Calculated properties

compound	symmetry	functional	electronic permittivity by r2SCAN
LuP3O9	R32	r2SCAN meta-GGA	2.03
Ca(HSO4)2·H2O	C2/c	r2SCAN meta-GGA	2.24
Cs2HfCl6	Fm-3m	r2SCAN meta-GGA	2.88
Cu2MoSe4	P-42c	r2SCAN meta-GGA	7.38
ZnBe3Se4	P-43m	r2SCAN meta-GGA	5.78
LiSrN	P42/mmc	r2SCAN meta-GGA	5.84
RbCaAs	P4/nmm	r2SCAN meta-GGA	5.20
ScAlF6	Fm-3m	r2SCAN meta-GGA	2.00
ThOF2	P63/mmc	r2SCAN meta-GGA	3.63
Li2MgSiSe4	I-4	r2SCAN meta-GGA	4.49
Li3AuC4	R-3m	r2SCAN meta-GGA	4.40
CaBeO2	I-42d	r2SCAN meta-GGA	3.41